Computed values

formula & space group & case & theory & result \\
\hline
ScFe$_{4}$Ga & F$\bar{4}$3m & W$_{\mathrm{Sc}}$ center, on 1 of 4 sublattice sites & OFR2 & density of states within about 0.4 eV of the Fermi level 0.812 states/eV per atom; spin polarisation near the Fermi level -12.92 %; net spin moment of the cell 27.84 μB; largest spin moment on one atom 2.031 μB \\
SrAg$_{6}$Zn$_{6}$ & C2/m & V$_{\mathrm{Zn}}^{×}$ center (site 1 of 3), 26-site supercell, all Δμ = 0 relative to the elemental phases & PBEsol & formation energy 0.94 eV \\